Computed values

Crystal & Space group & Theory & CBM effective mass [m_0] & observed \\
\hline
SrRh$_2$P$_2$ & P3$_2$21, trigonal & r²SCAN & 0.49 & - \\
SrLaAgTe$_3$ & Cmcm, orthorhombic & r2SCAN+rVV10 & 0.77 & - \\
PbNiSi2O6 & C2/c & r2SCAN+U & 22.00 & - \\
Ba$_3$GeTe$_4$ & Pmn2$_1$, orthorhombic & r2SCAN+rVV10 & 0.48 & - \\
CaCl$_2$·H$_2$O & Pnma, orthorhombic & r2SCAN+rVV10 & 0.89 & - \\
Tl$_2$ZrI$_2$Br$_4$ & C2/m, monoclinic & r2SCAN+rVV10 & 1.70 & - \\
K$_2$PdTe$_2$ & Immm, orthorhombic & r2SCAN+rVV10 & 0.43 & - \\
olivine-type sodium lutetium germanate & - & r²SCAN & 0.43 & - \\
TbSeBr & Pmmn, orthorhombic & r2SCAN+rVV10 & 0.82 & - \\
cadmium diarsenide & P4$_1$2$_1$2, tetragonal & r2SCAN+rVV10 & 0.16 & CdAs2 (I4122): electron mass = 0.2 m_e \\
K2Co3V2O8(OH)2 & C2/m & r2SCAN+U & 17.00 & - \\
CsMnCrF$_6$ & P312, trigonal & r2SCAN+U & 17.00 & - \\
BaCa$_2$PtO$_5$ & Immm, orthorhombic & r²SCAN & 0.34 & - \\
MnGa2Br2Cl6 & C2/m & r2SCAN+U+rVV10 & 0.60 & - \\
BaTiS3 & P21/m & r2SCAN+rVV10 & 0.94 & - \\
Na$_3$PtO$_4$ & P2/c, monoclinic & r²SCAN & 25.00 & - \\
Li$_4$MgSeO$_6$ & C2, monoclinic & r²SCAN & 0.79 & - \\
Cs4Hg3F10 & I4/mmm & r²SCAN & 0.54 & - \\
BiPdO3 & P21/m & r²SCAN & 2.50 & - \\
LuAgO$_2$ & P6$_3$/mmc, hexagonal & r²SCAN & 0.55 & - \\
PbTmCuSe$_3$ & Pnma, orthorhombic & r²SCAN & 0.57 & - \\
potassium silver iridium chloride (KAg2IrCl6) & R-3, rhombohedral & r2SCAN+rVV10 & 6.70 & - \\
RhRuF$_6$ & P312, trigonal & r²SCAN & 33.00 & - \\
Na$_2$AgAsSe$_4$ & I$\bar{4}$, tetragonal & r2SCAN+rVV10 & 1.50 & - \\
CeYTe$_3$ & Cmcm, orthorhombic & r2SCAN+rVV10 & 0.59 & - \\
Cs$_2$NaPmCl$_6$ & Fm$\bar{3}$m, cubic & r2SCAN+rVV10 & 1.70 & - \\
Ca$_2$CoNbO$_6$ & P2$_1$/m, monoclinic & r2SCAN+U & 20.00 & - \\
AgMnP$_2$O$_7$ & P2$_1$/c, monoclinic & r2SCAN+U & 6.50 & - \\
T′-samarium cuprate & - & r²SCAN & 0.83 & - \\
Mn$_2$ZrF$_8$ & I$\bar{4}$, tetragonal & r2SCAN+U & 36.00 & - \\
NaMnSeS & Pmmn, orthorhombic & r²SCAN & 0.92 & - \\
KCrP$_2$O$_5$S$_2$ & C2, monoclinic & r²SCAN & 1.70 & - \\